Calculated properties

## LaNi2SbN (space group Cmcm)
PBEsol results
density of states within about 0.2 eV of the Fermi level: 0.659 states/eV per atom